Calculated properties

Crystal, Case, Method, Remark, "Bader charge of Hf (with the core hole, counting its charge) [e]"
(-111)-oriented monoclinic HfO₂ after surface hydroxylation (2.3 × 10¹⁴ terminal and 2.3 × 10¹⁴ bridging OH groups/cm²), "surface Hf atom (bonded to 6 O and H; 1.7 Å below the adsorbate-free surface's top heavy atom) beside reacted Ta(NMe2)5 (turned into C10H31N5Ta (with H from the slab, on Hf and O)), θ = 0.76 nm⁻²", r2SCAN on r2SCAN+rVV10 geometries, "other products may be lower; less sure, as electrons probably drifted into a level that the hole pulls down", 2.74